Calculated properties

Task: estimate the PBEsol result for Zr$_5$Si$_3$S in P6$_3$/mcm.
Answer: ρλ product 27.1 10⁻¹⁶ Ω m², best-axis resistivity scaling figure of merit ρ$_0$ × λ 18.7 10⁻¹⁶ Ω m², resistivity times electron mean free path along the axis where the product is largest 35.0 10⁻¹⁶ Ω m² and net transport spin polarization along the majority-spin direction 0.0 %